DFT results

BaSnTi₂O₆ (space group Imm2) by PBEsol → volume per atom 13 Å³/atom